formula  symmetry  case  method  remark  result
gaseous SnCl2(OtBu)  -  name: (tert-butoxo)dichlorotin  G0W0@ωB97X-D3(BJ)//ωB97X-D3(BJ)  not checked against measurements  electron binding energy of occupied level 19, numbered downward from the highest with degenerate levels taken together 16.6 eV; electron binding energy of occupied level 20, numbered downward from the highest with degenerate levels taken together 18.9 eV; electron binding energy of occupied level 21, numbered downward from the highest with degenerate levels taken together 22.8 eV; electron binding energy of occupied level 22, numbered downward from the highest with degenerate levels taken together 24.6 eV; electron binding energy of occupied level 23, numbered downward from the highest with degenerate levels taken together 25.0 eV; electron binding energy of occupied level 24, numbered downward from the highest with degenerate levels taken together 25.0 eV
titanium diboride  P6/mmm  chlorine hopping between interstitial positions, fastest direction, in the (001) plane, at 1 bar Cl2, assuming a dilute solution and no compound formation  RPBE + harmonic transition-state theory on rescaled r²SCAN geometries and vibrations  not checked against measurements; one hop wasn't confirmed by a DFT saddle, so a barrier may be higher  base-10 logarithm of the permeability in atoms per meter per second at 100 °C -157.9; base-10 logarithm of the permeability in atoms per meter per second at 400 °C -79.8; base-10 logarithm of the permeability in atoms per meter per second at 800 °C -43.6
YAG (YAG)  -  aluminum-site lead (PbAl), lattice site of multiplicity 16 and Wyckoff letter a, bonded to 6 O, bond lengths averaging 1.92 Å  DFT (r2SCAN)  -  r_min(Pb–O), charge state q = +1 2.11 Å; Pb off-site displacement, q = +1 0.01 Å; r_min(Pb–O), charge state q = -1 2.37 Å; Pb off-site displacement, q = -1 0.00 Å
Si-H cleavage reaction between the F⁻ anion and silicon in aqueous media (cluster model: SiH(SiH3)F-H)  -  3 extra explicit H2O, [etchant] = 1 M, associative pathway  ωB97M-V/SMD//B3LYP-D4  this method missed its lab check  ΔE‡_elec(gas) contribution to ΔG‡ (25 °C) 103.7 kJ/mol; continuum solvation component of the Gibbs free energy barrier at 25 °C 5.0 kJ/mol; ZPE correction to the activation free energy at 25 °C -14.8 kJ/mol; thermal correction to ΔH‡ at 25 °C (ZPE not included) -1.0 kJ/mol; −TΔS contribution to ΔG‡ at 25 °C -1.1 kJ/mol